DFT results

formula  symmetry  method  remark  formation energy referenced to the P2/m phases of MnIr₅ and MnRu₅ [meV per atom]
IrRu₄Mn  Pm  r2SCAN meta-GGA  doubtful: it includes the strain energy of another functional's geometry  -19.38